DFT results

When the reaction Hf(CH3)2* + F* + CH4(g) → Hf(CH3)3* + HF(g) at a top Hf atom (originally bonded to 5 F and 1 O) on amorphous HfO2 with 6.7 F per nm² (1.19 nm² cell) is calculated with HSE06-D3(BJ)//r2SCAN+rVV10 (remark: not checked against measurements; a state may be metastable; one patch of a glass that a learned potential made; the surface is metastable, as it has a lower form), the reaction energy of the ligand's uptake is 2.58 eV.
We ran r2SCAN on r2SCAN+rVV10 geometries on a surface Cu atom (bonded to 9 Cu, and to S of the adsorbate; 0.1 Å above the adsorbate-free surface's top heavy atom; one of 2 alike) beside the adsorbed product of the step EtSH → SEt* + H* (EtSH dissociates at a bond to H) on bare Cu(111) surface (coverage = 1.14/nm2) (remark: the product may have lower forms) and found that its Bader charge of Cu (ground state) is 0.11 e and its Bader charge of Cu (with the core hole, counting its charge) is 0.61 e.
We ran PBE0-D3(BJ)//ωB97X-D3(BJ) on the gas-phase dissociative ionization e⁻ + HfCl2(OtBu) → HfCl2⁺ + OtBu + 2 e⁻ (remark: not checked against measurements) and found that its thermochemical threshold energy at 0 K is 12.75 eV.
When the gas-phase dissociative electron attachment e⁻ + AsH(OMe) → As(OMe)⁻ + H is calculated with CCSD(T)//ωB97X-D3(BJ) (remark: not checked against measurements), the thermochemical threshold energy at 0 K is 1.96 eV.
When the CNH_ads → CN_ads + H_ads step on the Ru/Si-terminated surface of CsCl-type RuSi(110) is calculated with RPBE//rev-vdW-DF2, the activation barrier from the adsorbed reactant is 1.40 eV.
When a B substitutional on Si paired with a F substitutional on O in α-quartz silicon dioxide (P3₂21) (charge 0, atom: F with 1 Si at 1.59 Å, part of the defect) is calculated with r2SCAN ΔSCF (remark: such values missed their lab check, which had only other elements), the core-level F 1s binding-energy shift (relative to F on O's site at charge +1) is -3.63 eV, the initial-state part of the F 1s shift (relative to F on O's site at charge +1) is -3.83 eV and the final-state (screening) part of the F 1s shift (relative to F on O's site at charge +1) is 0.20 eV.
When Sn migration by the vacancy mechanism in Al (Fm-3m) (path: the lowest for long-range travel, on Al's site, paired with a vacancy of Al) is calculated with RPBE (remark: the same calculation in PBEsol missed its lab check), the lowest principal value of the saddle's elastic dipole less the ground state's orientation average (positive if it expands the crystal) is -0.3 eV, the middle principal value of the saddle's elastic dipole less the ground state's orientation average (positive if it expands the crystal) is 1.4 eV and the highest principal value of the saddle's elastic dipole less the ground state's orientation average (positive if it expands the crystal) is 4.6 eV.
When the second transition state in the aqueous cleavage of the Si-H bond of SiH(SiH3)2-H (a cluster model of silicon) by NH2O⁻ (3 further explicit waters, etchant at 1 mol/L, associative path; at this point: Si-H breaks and H transfer) is calculated with B3LYP-D4/C-PCM, the Si-H distance (bond to the leaving group) is 2.172 Å and the magnitude of the imaginary frequency is 556 cm-1.